crystal, symmetry, system, method, theoretical band gap [eV]
TiW3Al2C2, P-6m2, -, DFT-PBEsol, 0.00
orthorhombic CuGe3Te4, Cmmm, [001] axis strained uniaxially by +0.8%, DFT (LDA), 0.00